DFT results

compound	space group	system	theory	result	observed
monoclinic RbBi	P21/c	-	HSE06	computed lowest direct bandgap 0.87 eV; computed SOC-corrected band gap 0.53 eV	-
orthorhombic CaPrGa2	Amm2	-	r2SCAN	formation energy -0.62 eV per atom	-
LaZn2	Imma	-	PBE	modulus of rigidity 18.7 GPa; Young's modulus (Y) 50 GPa	-
Ni2In-type Rb2S	-	-	r2SCAN+rVV10	ρ 3.55 g cm⁻³; energy relative to competing phases 30 meV atom⁻¹; atomization energy per atom 2.78 eV per atom	Rb2S (Fm-3m): density 2.91 g/cm³ (293 K), cohesive energy 2.75 eV per atom (heats of formation)
orthorhombic La2Au2ZnAl	Pmc21	treated as non-magnetic	r2SCAN	formation energy -0.75 eV per atom	-
Mg2Ni3O8	R-3m	no spin	r2SCAN+U	formation energy -1.47 eV per atom	-
cubic Os2ZrSi	Fm-3m	treated as non-magnetic	r2SCAN	formation energy -0.45 eV per atom	-
monoclinic Na2CN2	C2/m	-	HSE06	computed band-gap energy 4.52 eV	-